DFT results

We ran r2SCAN+rVV10 on Hf$_2$S$_3$Se (P-3m1) (evaluated at temperature T = 300 K) and found that its 100 × F$_{cubic}$/F$_{harmonic}$ at classical thermal displacements is 17, its Γ$_{4ph}$ as a percentage of Γ$_{total}$ for heat-carrying phonons is 7 and its off-diagonal contribution to lattice thermal conductivity in percent is 3.
We ran r2SCAN meta-GGA on AlCs$_3$O$_3$ (P2$_1$/c) and found that its optical dielectric constant is 3.10, its ε$_0$ − ε$_∞$ is 7.99, its refractive index (RI) is 1.76, its birefringence δ is 0.043, its below-gap reflectance is 0.076 and its clamped-ion polarisability is 16.3 Å³ per formula unit.
We ran r2SCAN meta-GGA on CaLu$_2$O$_4$ (Cmcm) and found that its dω/dP of the highest-frequency phonon is 5.5 cm-1/GPa, its mode Grüneisen parameter γ of the highest optical phonon is 1.24, its minimum Grüneisen coefficient of vibrational modes with wavenumbers of at least 50 cm-1 is 0.0 and its bulk modulus is 142 GPa.
When CsGaH4 (Pnma) is calculated with r2SCAN meta-GGA (remark: without LO-TO splitting), the ω$_{max}$(Γ) is 1850 1/cm.
We ran r2SCAN+U+SOC on holes in the valence band of F$_6$NiRb$_2$ (Fm-3m) (remark: The holes are so heavy that they may hop rather than move in bands, which the calculation assumes) and found that its largest ratio of power factor to scattering time at room temperature is 9.1 ×10¹⁰ W/(m K² s), its largest ratio of power factor to scattering time at 600 K is 7.3 ×10¹⁰ W/(m K² s) and its largest ratio of power factor to scattering time at 900 K is 6.3 ×10¹⁰ W/(m K² s).
We ran r2SCAN meta-GGA on Ni$_2$Si$_2$Tb (I4/mmm) and found that its ω$_p$ (E ∥ a) is 4.6 eV and its ħω_p,c is 6.0 eV.
When holes in the valence band of Au$_2$GeSe$_4$Sr (I222) is calculated with HSE06+SOC, the largest ratio of power factor to scattering time at room temperature is 3.6 ×10¹⁰ W/(m K² s), the largest ratio of power factor to scattering time at 600 K is 9.3 ×10¹⁰ W/(m K² s) and the largest ratio of power factor to scattering time at 900 K is 16 ×10¹⁰ W/(m K² s).
We ran r2SCAN meta-GGA on CuPtF6 (Cc) and found that its vibrational free energy at 50 K is 56 meV/atom, its vibrational free energy at 100 K is 53 meV/atom, its vibrational free energy at 200 K is 42 meV/atom, its vibrational free energy at 298 K is 21 meV/atom, its vibrational free energy at 600 K is -78 meV/atom and its vibrational free energy at 1000 K is -267 meV/atom.